Simulation summary

* NaGdGe2O6 [C2/c]: HSE06 calculated band-gap energy 5.35 eV
* RbAgLa2Br8 [#10]: HSE06 calculated band-gap energy 3.82 eV
* Ag2CuZnCl6 [#1]: HSE06 calculated band-gap energy 1.60 eV
* K3ScSi2O7 [P63/mmc]: GW (G0W0 from r2SCAN) calculated band-gap energy 6.39 eV
* CaZnO2 [Pnma]: GW (G0W0 from r2SCAN) calculated band-gap energy 4.30 eV
* La7NBr12 [R-3]: HSE06 calculated band-gap energy 0.00 eV
* BaCaMgSbAs [Cmc21]: GW (G0W0 from r2SCAN) calculated band-gap energy 1.52 eV
* PuZr2N4 [#63]: HSE06 calculated band-gap energy 0.00 eV